Calculated properties

With transition-state theory on rev-vdW-DF2//r²SCAN+rVV10 (no better than guessing on published processes), we obtain for the initial uptake of HfCl4 after the inhibitor trimethoxy(propyl)silane (100 Pa; a layer with a one-molecule gap in each cell wherever it stays) on TiN(111) with a full O layer on the sites of the next N layer and one third of the O terminated by H, versus amorphous SiO2 (4.1 OH/nm²) (precursor supplied at 10 Pa) (remark: this method missed its lab check on sticking probabilities; first steps on ideal surfaces, not a film's selectivity; one patch of a glass that a learned potential made; the slab has a lower form; this approach missed its lab check on selectivity) a base-10 logarithm of the oxidized-TiN-to-SiO2 uptake rate ratio at 150 °C of 0.1, a base-10 logarithm of the oxidized-TiN-to-SiO2 uptake rate ratio at 250 °C of 0.4 and a base-10 logarithm of the oxidized-TiN-to-SiO2 uptake rate ratio at 350 °C of 1.0.